First-principles data

[r2SCAN] Ag3AlF8 (#21): density of states within about 0.4 eV of the Fermi level = 0.487 states/eV per atom
[r2SCAN] Pt2PdFe9 (P4/mmm): density of states within about 0.4 eV of the Fermi level = 0.862 states/eV per atom, spin polarisation near the Fermi level = -69.33 %, largest spin moment on one atom = 2.961 μB
[PBEsol] Ag2Cu4Pd3Sn3 (P3m1), on the lattice of Ag2Cu4Ni3Sn3: density of states within about 0.4 eV of the Fermi level = 0.291 states/eV per atom
[WC] CuRh2Se4 (Fd-3m): density of states within about 0.4 eV of the Fermi level = 0.457 states/eV per atom
[rVV10] YNiAl3 (#62): density of states within about 0.4 eV of the Fermi level = 0.454 states/eV per atom
[r2SCAN] Ti3NbZn8 (P3m1): density of states within about 0.4 eV of the Fermi level = 0.526 states/eV per atom, spin polarisation near the Fermi level = -22.40 %, largest spin moment on one atom = 1.069 μB
[r2SCAN-L] ordered SrMg0.25Zn0.75 (#139): density of states within about 0.4 eV of the Fermi level = 0.790 states/eV per atom
[PBEsol] tribarium dinitride (#12): density of states within about 0.4 eV of the Fermi level = 0.519 states/eV per atom
[r2SCAN] USbBi (#129), +3.6% biaxial strain in the (001) plane: density of states within about 0.4 eV of the Fermi level = 1.289 states/eV per atom, largest spin moment on one atom = 2.551 μB, energy relative to the unstrained cell = 23.55 meV/atom, mean in-plane stress, positive in tension = 3.388 GPa
[BEEF-vdW] VMo2PtSe8 (P2/m): density of states within about 0.4 eV of the Fermi level = 0.573 states/eV per atom, spin polarisation near the Fermi level = 27.53 %, largest spin moment on one atom = 1.405 μB
[LDA] Ag3GeS4 (#31): density of states within about 0.4 eV of the Fermi level = 0.592 states/eV per atom
[OFR2] MnCo3Al2 (P-3m1): density of states within about 0.4 eV of the Fermi level = 0.560 states/eV per atom, spin polarisation near the Fermi level = 50.35 %, largest spin moment on one atom = 2.876 μB